Simulation summary

DFT-r2SCAN gives an In atom (bonded to 6 O at 2.07 to 2.56 Å) in amorphous InGaZnO4 of low density (4.75 g/cm³) (defect-free, quenched sample 3) (remark: such values missed their lab check, which had only other elements; a learned potential made the glass; the sign means little, as η is near 1) an indium-115 quadrupolar coupling C_Q of -238 MHz and an electric field gradient asymmetry parameter of 0.93.
DFT-r2SCAN predicts that a Ge_{Si} center in TiSi (titanium monosilicide) (space group Pnma, No. 62) (remark: not checked against measurements) has a formation energy relative to the most stable Ge site in the extreme Ti-rich limit, where a native defect has zero formation energy of 0.00 eV, a formation energy relative to the most stable Ge site in the extreme Si-rich limit, where a native defect has zero formation energy of 0.16 eV and a ΔEf relative to the most stable Ge site (midpoint chemical potentials) of 0.00 eV.